First-principles data

When the reaction Ge-H* + Ru(dmbd)(CO)3 → Ge-Ru(CO)3(dmbd·H)* (Ru(dmbd)(CO)3 = tricarbonyl(2,3-dimethylbutadiene)ruthenium) on H-terminated Si0.5Ge0.5(100)-(2×1) (one H per dimer atom) (1.22 nm² surface unit cell, gas-phase pressure of 10 Pa) is calculated with transition-state theory on r²SCAN+rVV10 (remark: this method missed its lab check on sticking probabilities; one random arrangement of the alloy; the saddle may be that of another motion), the Arrhenius activation energy of the reaction from the adsorbed state at 250 °C is 1.36 eV, the log10(ν / s⁻¹) of the reaction out of the adsorbed state at 250 °C is 12.4, the log10 of the forward rate constant from the adsorbed state (s⁻¹) at 250 °C is -0.7, the log k_b (base 10, backward reaction, s⁻¹) at 250 °C is 0.6 and the log10(r_fwd / s⁻¹) per site at 250 °C, reverse reaction neglected is -9.9.

When the reaction O-H* + NiCp2 → O-Ni(C5H5)* + CpH (NiCp2 = bis(cyclopentadienyl)nickel) at a full inhibitor layer of (dimethylamino)trimethylsilane (bound by SiMe3(NMe2) + H* → SiC3H9* + C2H7N; 2.8 per nm²), less one molecule per cell, on amorphous SiO2 with 4.1 OH per nm² (1.45 nm² cell, gas at 10 Pa) is calculated with transition-state theory on HSE06-D3(BJ)//r²SCAN+rVV10 (remark: not checked against measurements; one patch of a glass that a learned potential made; the slab has a lower form; with estimated vibrations), the Arrhenius activation energy of the reaction from the adsorbed state at 250 °C is 1.33 eV, the log10 of the forward rate constant from the adsorbed state (s⁻¹) at 250 °C is -1.0, the log k_b (base 10, backward reaction, s⁻¹) at 250 °C is 8.7 and the log10 of the reactive uptake coefficient at 250 °C is -11.0.

We ran transition-state theory on optB88-vdW//r²SCAN+rVV10 on the reaction Hf(NMe2)4 → C8H23HfN4* + H* (by C-H scission; Hf(NMe2)4 = tetrakis(dimethylamido)hafnium) at a full inhibitor layer of 1-octanethiol (bound by OctSH → C8H17S* + ½ H2; 6.1 per nm²), less one molecule per cell, on clean (110) surface of tungsten (1.48 nm² surface unit cell, gas-phase pressure of 10 Pa) (remark: not checked against measurements; from a constrained structure, not a true saddle; the inhibitors move aside, over an unknown barrier; with estimated vibrations) and found that its Arrhenius activation energy of the reaction from the adsorbed state at 250 °C is 5.21 eV, its log10 of the forward rate constant from the adsorbed state (s⁻¹) at 250 °C is -41.7 and its log10 of the reactive uptake coefficient at 250 °C is -54.2.

We ran transition-state theory on rev-vdW-DF2//r²SCAN+rVV10 on the reaction C6H6N* + H2O → aniline + OH* at a full inhibitor layer of aniline (bound by aniline + OH* → C6H6N* + H2O; 3.8 per nm²) on model ruthenium native oxide, disordered RuO2 on Ru(0001), OH density 3.8 per nm² (1.57 nm² surface unit cell, gas-phase pressure of 10 Pa) (remark: r2SCAN+rVV10 missed its lab check on layers' densities and losses; a higher saddle may lie on the way; its electronic state is in doubt; one patch of a glass that a learned potential made) and found that its Arrhenius activation energy of the reaction from the adsorbed state at 250 °C is 1.15 eV, its log10 of the forward rate constant from the adsorbed state (s⁻¹) at 250 °C is 1.5 and its log10 of the reactive uptake coefficient at 250 °C is -7.2.

When the reaction Mo(PhEt)2 → Mo(PhEt)* + PhEt (Mo(PhEt)2 = bis(ethylbenzene)molybdenum) on Cl-terminated monoclinic HfO2(-111) (2.3 terminal and 6.9 bridging Cl nm⁻²) (1.31 nm² surface unit cell, gas-phase pressure of 10 Pa) is calculated with transition-state theory on rev-vdW-DF2//r²SCAN+rVV10 (remark: this method missed its lab check on sticking probabilities; a lower path may exist; a spin crossing wasn't calculated; an electron probably moves on adsorption; includes the strain of a crowded layer; the saddle may be that of another motion), the Arrhenius activation energy of the reaction from the adsorbed state at 250 °C is 1.79 eV and the log10 of the forward rate constant from the adsorbed state (s⁻¹) at 250 °C is -3.8.

We ran transition-state theory on r²SCAN+rVV10 on the reaction [C2H2N3]* + Mo(CO)6 → [C2H2N3]Mo(CO)5* + CO at a full inhibitor layer of 1,2,4-triazole (bound by triazole → C2H2N3* + ½ H2; 5.6 per nm²) on pristine TiN(100) (1.78 nm² surface unit cell, gas-phase pressure of 10 Pa) (remark: not checked against measurements; from a constrained structure, not a true saddle; with estimated vibrations) and found that its Arrhenius activation energy of the reaction from the adsorbed state at 250 °C is 1.17 eV, its log10(ν / s⁻¹) of the reaction out of the adsorbed state at 250 °C is 10.6, its log10 of the forward rate constant from the adsorbed state (s⁻¹) at 250 °C is -0.6, its log k_b (base 10, backward reaction, s⁻¹) at 250 °C is 5.4 and its log10 of the reactive uptake coefficient at 250 °C is -11.7.

We ran transition-state theory on r²SCAN+rVV10 on the reaction Ir(MeCp)(chd) → Ir(chd)* + MeCp* (Ir(MeCp)(chd) = (1,3-cyclohexadiene)(methylcyclopentadienyl)iridium) on bare Cu(111) (0.88 nm² cell, gas at 10 Pa) (remark: this method missed its lab check on sticking probabilities) and found that its Arrhenius activation energy of the reaction from the adsorbed state at 250 °C is 0.83 eV, its log10(ν / s⁻¹) of the reaction out of the adsorbed state at 250 °C is 12.7, its log10 of the forward rate constant from the adsorbed state (s⁻¹) at 250 °C is 4.7, its log k_b (base 10, backward reaction, s⁻¹) at 250 °C is -2.2 and its log10(r_fwd / s⁻¹) per site at 250 °C, reverse reaction neglected is -0.4.

We ran transition-state theory on ωB97M-V//r²SCAN+rVV10 on the reaction Ru(cymene)(chd·H)* + H2 → Ru(chd·H)(H2)* + cymene (with the co-reactant's H-H bond parted) on amorphous Si3N4 with 4.3 NH2 and 4.3 NH per nm², carrying the product of N-H* + Ru(cymene)(chd) → N-Ru(cymene)(chd·H)* (1.16 nm² surface unit cell, gas-phase pressure of 10 Pa) (remark: not checked against measurements; a lower path may exist; crowded by its periodic images; its edge-sharing tetrahedra may be unusually reactive; one patch of a glass that a learned potential made; the reference surface relaxed to a lower form; the saddle covers only part of the step; the slab has a lower form; the surface rearranged as it relaxed; with estimated vibrations) and found that its Arrhenius activation energy of the reaction from the adsorbed state at 250 °C is 0.83 eV, its log10 of the forward rate constant from the adsorbed state (s⁻¹) at 250 °C is 3.5, its log k_b (base 10, backward reaction, s⁻¹) at 250 °C is 2.3 and its log10 of the reactive uptake coefficient at 250 °C is -9.9.

We ran transition-state theory on r²SCAN+rVV10 on the reaction HfCl4 → HfCl3* + Cl* at a full inhibitor layer of (dimethylamino)trimethylsilane (bound by SiMe3(NMe2) → SiC3H9* + C2H6N*; 1.1 per nm²) on Ru(0001)-(2×2)-O (0.25 ML, hcp sites) (1.76 nm² surface unit cell, gas-phase pressure of 10 Pa) (remark: not checked against measurements; with estimated vibrations) and found that its Arrhenius activation energy of the reaction from the adsorbed state at 250 °C is 0.32 eV, its log10(ν / s⁻¹) of the reaction out of the adsorbed state at 250 °C is 13.1, its log10 of the forward rate constant from the adsorbed state (s⁻¹) at 250 °C is 10.1, its log k_b (base 10, backward reaction, s⁻¹) at 250 °C is 12.4 and its log10(r_fwd / s⁻¹) per site at 250 °C, reverse reaction neglected is 4.1.

When the reaction Ru(tmm)(CO)3 → Ru(tmm)(CO)3* (between the inhibitors; Ru(tmm)(CO)3 = tricarbonyl(trimethylenemethane)ruthenium) at a full inhibitor layer of (dimethylamino)trimethylsilane (bound by SiMe3(NMe2) → SiC5H14N* + ½ H2; 2.0 per nm²) on clean (110) surface of molybdenum (1.54 nm² surface unit cell, gas-phase pressure of 10 Pa) is calculated with transition-state theory on optB88-vdW//r²SCAN+rVV10 (remark: not checked against measurements; from a constrained structure, not a true saddle; its electronic state is in doubt; the inhibitors move aside, over an unknown barrier; the top may be a constrained point on the way into the layer; with estimated vibrations), the Arrhenius activation energy of the reaction from the adsorbed state at 250 °C is 0.39 eV and the log10 of the forward rate constant from the adsorbed state (s⁻¹) at 250 °C is 7.3.

When the reaction Ru(EtCp)2 → Ru(EtCp)* + EtCp* (Ru(EtCp)2 = bis(ethylcyclopentadienyl)ruthenium) at a full inhibitor layer of aniline (bound by aniline → aniline*; 1.3 per nm²) on clean (111) surface of iridium (1.59 nm² surface unit cell, gas-phase pressure of 10 Pa) is calculated with transition-state theory on optB88-vdW//r²SCAN+rVV10 (remark: not checked against measurements; from a constrained structure, not a true saddle; the top may be a constrained point on the way into the layer; with estimated vibrations), the Arrhenius activation energy of the reaction from the adsorbed state at 250 °C is 0.71 eV, the log10 of the forward rate constant from the adsorbed state (s⁻¹) at 250 °C is 5.9, the log k_b (base 10, backward reaction, s⁻¹) at 250 °C is 0.9 and the log10(r_fwd / s⁻¹) per site at 250 °C, reverse reaction neglected is 3.8.

We ran transition-state theory on r²SCAN+rVV10 on the reaction [C4H9S]* + Ru(EtCp)2 → EtCp* + [C4H9S]Ru(EtCp) (Ru(EtCp)2 = bis(ethylcyclopentadienyl)ruthenium) at a full inhibitor layer of butanethiol (bound by BuSH + OH* → C4H9S* + H2O; 5.8 per nm²) on hydroxylated hexagonal La2O3(0001) slab with a surface OH concentration of 10.0 nm⁻² (1.20 nm² surface unit cell, gas-phase pressure of 10 Pa) (remark: not checked against measurements; crowded by its periodic images; from a constrained structure, not a true saddle; the slab has a lower form; the surface has many forms, and lower ones may exist; with estimated vibrations) and found that its Arrhenius activation energy of the reaction from the adsorbed state at 250 °C is 10.52 eV, its log10(ν / s⁻¹) of the reaction out of the adsorbed state at 250 °C is 12.8 and its log10 of the forward rate constant from the adsorbed state (s⁻¹) at 250 °C is -88.5.

When the reaction Ru(chd)(CO)3 → C9H7O3Ru* + H* (by C-H scission, on the surface's metal atoms; Ru(chd)(CO)3 = tricarbonyl(1,3-cyclohexadiene)ruthenium) on clean c-TaN(100), distorted (1.54 nm² surface unit cell, gas-phase pressure of 10 Pa) is calculated with transition-state theory on optB88-vdW//r²SCAN+rVV10 (remark: r2SCAN+rVV10 missed its lab check on sticking probabilities; a structure isn't fully relaxed; its electronic state is in doubt; other bonds change too; the ideal slab's distortion is peculiar to this cell), the Arrhenius activation energy of the reaction from the adsorbed state at 250 °C is 1.07 eV, the log10 of the forward rate constant from the adsorbed state (s⁻¹) at 250 °C is 2.9, the log k_b (base 10, backward reaction, s⁻¹) at 250 °C is 3.6 and the log10 of the reactive uptake coefficient at 250 °C is 0.0.

When the reaction MoOF3* + H2 → MoHOF2* + HF on Cu2O(100) with a bridging-OH density of 5.6 nm⁻² (copper native-oxide model), holding the O-MoOF3* left when MoOF4 reacts with O-H* and releases HF (1.43 nm² surface unit cell, gas-phase pressure of 10 Pa) is calculated with transition-state theory on optB88-vdW//r²SCAN+rVV10 (remark: not checked against measurements; the precursor's own reaction is doubtful), the Arrhenius activation energy of the reaction from the adsorbed state at 250 °C is 1.12 eV, the log10 of the forward rate constant from the adsorbed state (s⁻¹) at 250 °C is -0.7, the log k_b (base 10, backward reaction, s⁻¹) at 250 °C is 11.6, the Arrhenius activation energy for desorption of the gaseous product at 250 °C is 0.43 eV, the log10 of the desorption rate constant of the gaseous product in s⁻¹ at 250 °C is 11.1 and the log10 of the reactive uptake coefficient at 250 °C is -13.9.

We ran transition-state theory on HSE06-D3(BJ)//r²SCAN+rVV10 on the reaction Mo(PhEt)2 → Mo(PhEt)* + PhEt (Mo(PhEt)2 = bis(ethylbenzene)molybdenum) on fully OH-covered 4H-SiC(0001) with one OH on each top Si site (0.98 nm² surface unit cell, gas-phase pressure of 10 Pa) (remark: r2SCAN+rVV10 missed its lab check on sticking probabilities; a lower path may exist; an electron probably moves on adsorption; crowded by its periodic images; on the hexagonally stacked one of this polytype's two terraces; the path was followed in a higher electronic state; the saddle covers only part of the step; the saddle may be that of another motion) and found that its Arrhenius activation energy of the reaction from the adsorbed state at 250 °C is 2.34 eV and its log10 of the forward rate constant from the adsorbed state (s⁻¹) at 250 °C is -9.1.

When the reaction Ru(PhEt)(Et-chd) → Ru(Et-chd)* + PhEt* (Ru(PhEt)(Et-chd) = (1-ethyl-1,4-cyclohexadiene)(ethylbenzene)ruthenium) on clean (0001) surface of cobalt (1.47 nm² surface unit cell, gas-phase pressure of 10 Pa) is calculated with transition-state theory on r²SCAN+rVV10 (remark: this method missed its lab check on sticking probabilities; from a constrained structure, not a true saddle; the adsorbed molecule has a nearly broken bond; with estimated vibrations), the Arrhenius activation energy of the reaction from the adsorbed state at 250 °C is 0.29 eV, the log10(ν / s⁻¹) of the reaction out of the adsorbed state at 250 °C is 14.7 and the log10 of the forward rate constant from the adsorbed state (s⁻¹) at 250 °C is 11.9.

When the reaction O-H* + MoCl5 → O-MoCl4* + HCl at a full inhibitor layer of (dimethylamino)trimethylsilane (bound by SiMe3(NMe2) + H* → SiC3H9* + C2H7N; 2.7 per nm²), less one molecule per cell, on amorphous MoO3 with 4.1 OH per nm² (a model of molybdenum's native oxide) (1.46 nm² cell, gas at 10 Pa) is calculated with transition-state theory on optB88-vdW//r²SCAN+rVV10 (remark: not checked against measurements; from a constrained structure, not a true saddle; one patch of a glass that a learned potential made; the products lie above the transition state; with estimated vibrations), the Arrhenius activation energy of the reaction from the adsorbed state at 400 °C is 0.66 eV, the log10 of the forward rate constant from the adsorbed state (s⁻¹) at 400 °C is 8.2 and the log10 of the reactive uptake coefficient at 400 °C is -0.4.

We ran transition-state theory on r²SCAN+rVV10 on the reaction O-H* + InMe3 → O-InMe2* + CH4 (InMe3 = trimethylindium) at a full inhibitor layer of aniline (bound by aniline + OH* → C6H6N* + H2O; 4.5 per nm²) on amorphous Al2O3 with 7.2 OH per nm² (1.11 nm² cell, gas at 10 Pa) (remark: not checked against measurements; one patch of a glass that a learned potential made; the slab has a lower form; with estimated vibrations) and found that its Arrhenius activation energy of the reaction from the adsorbed state at 250 °C is 1.35 eV, its log10(ν / s⁻¹) of the reaction out of the adsorbed state at 250 °C is 9.1, its log10 of the forward rate constant from the adsorbed state (s⁻¹) at 250 °C is -3.9, its log k_b (base 10, backward reaction, s⁻¹) at 250 °C is 3.2 and its log10 of the reactive uptake coefficient at 250 °C is -16.3.

We ran transition-state theory on r²SCAN+rVV10 on the reaction MoF6 → MoF5* + F* on bare CoSi2(111), ending in a Si-Co-Si trilayer (1.10 nm² cell, gas at 10 Pa) (remark: this method missed its lab check on sticking probabilities; a higher saddle may lie on the way; a lower path may exist; a structure isn't fully relaxed; includes a rearrangement of the surface; other bonds change too; the adsorbed molecule has a nearly broken bond; the saddle covers only part of the step; the saddle may be that of another motion) and found that its Arrhenius activation energy of the reaction from the adsorbed state at 250 °C is 0.64 eV, its log10(ν / s⁻¹) of the reaction out of the adsorbed state at 250 °C is 13.0, its log10 of the forward rate constant from the adsorbed state (s⁻¹) at 250 °C is 6.8 and its log10(r_fwd / s⁻¹) per site at 250 °C, reverse reaction neglected is 4.2.

When the reaction C4H10O3P* + H2O → BuPO3H2 + OH* at a full inhibitor layer of butylphosphonic acid (bound by BuPO3H2 + OH* → PC4H10O3* + H2O; 1.4 per nm²) on amorphous WO3 with 4.1 OH per nm² (a model of tungsten's native oxide) (1.46 nm² cell, gas at 10 Pa) is calculated with transition-state theory on optB88-vdW//r²SCAN+rVV10 (remark: r2SCAN+rVV10 missed its lab check on layers' densities and losses; an approximate top, which may be no true saddle; an unconfirmed saddle; one patch of a glass that a learned potential made; with estimated vibrations), the Arrhenius activation energy of the reaction from the adsorbed state at 250 °C is 2.01 eV, the log10 of the forward rate constant from the adsorbed state (s⁻¹) at 250 °C is -4.1, the log k_b (base 10, backward reaction, s⁻¹) at 250 °C is 0.6 and the log10 of the reactive uptake coefficient at 250 °C is -15.3.

We ran transition-state theory on HSE06-D3(BJ)//r²SCAN+rVV10 on the reaction N-H* + MoO2Cl2 → N-MoO2Cl* + HCl at a full inhibitor layer of butanethiol (bound by BuSH + NH2* → C4H9S* + NH3; 3.4 per nm²), less one molecule per cell, on 2×1 reconstruction of Si(100) with one NH2 and one H coadsorbed on each dimer and NH2 at the same end of every dimer in a row (1.18 nm² surface unit cell, gas-phase pressure of 10 Pa) (remark: not checked against measurements; an unconfirmed saddle; with estimated vibrations) and found that its Arrhenius activation energy of the reaction from the adsorbed state at 400 °C is 1.27 eV, its log10 of the forward rate constant from the adsorbed state (s⁻¹) at 400 °C is 3.7 and its log10 of the reactive uptake coefficient at 400 °C is -4.4.

When the reaction HfCp(NMe2)3 → C11H22HfN3* + H* (by C-H scission; HfCp(NMe2)3 = (cyclopentadienyl)tris(dimethylamido)hafnium) on bare NiSi(010), in the setting Pnma, whose b is the shortest axis (1.13 nm² cell, gas at 10 Pa) is calculated with transition-state theory on r²SCAN+rVV10 (remark: this method missed its lab check on sticking probabilities; crowded by its periodic images; the slab has a lower form), the Arrhenius activation energy of the reaction from the adsorbed state at 250 °C is 1.08 eV, the log10(ν / s⁻¹) of the reaction out of the adsorbed state at 250 °C is 11.0, the log10 of the forward rate constant from the adsorbed state (s⁻¹) at 250 °C is 0.6, the log k_b (base 10, backward reaction, s⁻¹) at 250 °C is 8.2 and the log10 of the reactive uptake coefficient at 250 °C is -0.4.